DFT results

MgTiO3 [C2/m], (001) surface, 19.1 Å film / DFT (r2SCAN) / average nearest-neighbor distance ⟨dNN⟩ 1.902 Å / geometric slab thickness excluding atomic radii 16.93 Å / separation of the closest pair of atoms 1.753 Å
Nb [Im-3m], (110) surface, 14.0 Å film / DFT (PBE) / average nearest-neighbor distance ⟨dNN⟩ 2.799 Å / geometric slab thickness excluding atomic radii 11.48 Å / separation of the closest pair of atoms 2.775 Å
(0001) α-Hf surface, 12.6 Å thick layer / DFT (PBE) / average nearest-neighbor distance ⟨dNN⟩ 3.033 Å / geometric slab thickness excluding atomic radii 9.882 Å / separation of the closest pair of atoms 2.998 Å
(0 0 1) YSc4N5 surface [I4/m], 4.6 Å thick layer / DFT (PBE) / average nearest-neighbor distance ⟨dNN⟩ 2.151 Å / geometric slab thickness excluding atomic radii 2.621 Å / separation of the closest pair of atoms 2.115 Å
IrCo, (001) film, film thickness ~9 Å, {311}-oriented with respect to the parent cubic axes, Ru in place of the outermost Ir / DFT (PBEsol) / average nearest-neighbor distance ⟨dNN⟩ 2.459 Å / vertical height h between the lowest and highest atoms 7.159 Å / nearest-neighbour distance from a substitution site to the rest of the slab 2.403 Å
(0 1 0) Ge2Sb2Te5 surface [Cm], 12.0 Å thick layer / DFT (PBEsol) / average nearest-neighbor distance ⟨dNN⟩ 2.790 Å / geometric slab thickness excluding atomic radii 9.786 Å / separation of the closest pair of atoms 2.727 Å
(1 0 0) Ga3PAs2 surface [Imm2], 7.9 Å thick layer / DFT (PBEsol) / average nearest-neighbor distance ⟨dNN⟩ 2.369 Å / geometric slab thickness excluding atomic radii 6.491 Å / separation of the closest pair of atoms 2.325 Å
(0 0 1) rock-salt PbTe surface, 16.1 Å thick layer / DFT (PBEsol) / average nearest-neighbor distance ⟨dNN⟩ 3.105 Å / geometric slab thickness excluding atomic radii 12.83 Å / separation of the closest pair of atoms 3.044 Å
δ-GaSe [P63mc], sheet, 3 layers / PBE+D3(BJ) / average nearest-neighbor distance ⟨dNN⟩ 2.461 Å / vertical height h between the lowest and highest atoms 20.72 Å / mean layer spacing 7.956 Å
(1 1 0) fcc Ti surface, 5.7 Å thick layer / DFT (PBEsol) / average nearest-neighbor distance ⟨dNN⟩ 2.694 Å / geometric slab thickness excluding atomic radii 4.046 Å / separation of the closest pair of atoms 2.694 Å
SrLaI4, (001) film, thickness ~9 Å, P replacing the outermost I atoms / DFT (PBE) / average nearest-neighbor distance ⟨dNN⟩ 3.077 Å / vertical height h between the lowest and highest atoms 7.974 Å / nearest-neighbour distance from a substitution site to the rest of the slab 2.539 Å
(1 1 0) ordered Sc0.5In0.25Ga0.25N surface [P4/mmm], 9.0 Å thick layer / DFT (PBEsol) / average nearest-neighbor distance ⟨dNN⟩ 2.141 Å / geometric slab thickness excluding atomic radii 6.948 Å / separation of the closest pair of atoms 2.063 Å
BaCl2, (001) film, thickness ~9 Å, I replacing the outermost Cl atoms / DFT (PBEsol) / average nearest-neighbor distance ⟨dNN⟩ 3.069 Å / vertical height h between the lowest and highest atoms 9.117 Å / nearest-neighbour distance from a substitution site to the rest of the slab 3.350 Å
(0 1 0) ordered Mg0.5Zn0.5O surface [Pmc2_1], 11.2 Å thick layer / DFT (r2SCAN) / average nearest-neighbor distance ⟨dNN⟩ 1.927 Å / geometric slab thickness excluding atomic radii 9.293 Å / separation of the closest pair of atoms 1.881 Å
(0 1 0) Nb2Se3 surface [P2_1/m], 3.4 Å thick layer / DFT (PBE) / average nearest-neighbor distance ⟨dNN⟩ 2.524 Å / geometric slab thickness excluding atomic radii 3.237 Å / separation of the closest pair of atoms 2.488 Å
(0001) β-MoSi2 surface [P6_222], 4.4 Å thick layer / DFT (PBEsol) / average nearest-neighbor distance ⟨dNN⟩ 2.500 Å / geometric slab thickness excluding atomic radii 2.194 Å / separation of the closest pair of atoms 2.500 Å